Within GGA-PBEsol, a (100) surface slab of intermetallic LaIr₂Al₂ (about 8 Å thick (on the ordered crystal's own axes)) is found to have an electronic density of states near the Fermi level (within about 0.2 eV) of 0.565 states/eV per atom. intermetallic Pd₄AuSn [No. 12] was studied in PBEsol+DMFT, where its maximum dynamically screened moment of a d shell in the paramagnetic state equals 0.015 μB, its maximum instantaneous local moment of a d shell equals 0.653 μB and its quasiparticle mass renormalisation equals 1.034.